DFT results

Formula, Space group, System, Functional, Remark, "Change in relaxed ideal work of fracture per Ta atom (energy at the new surface minus that in the bulk, negative if embrittling) [eV]", Relative shift of the relaxed separation work from the pure-crystal value [%]
Ru, "P63/mmc, #194", "(0001) cleavage with Ta replacing Ru atoms at the fracture plane, Γ_Ta = 7.9 nm⁻² (1 per 2 primitive 2D cells), cell charge q = 0, cleaved between atomic planes spaced by 2.13 Å", r2SCAN+rVV10 on r2SCAN geometries, the same calculation in r2SCAN missed its lab check, -0.12, -2.3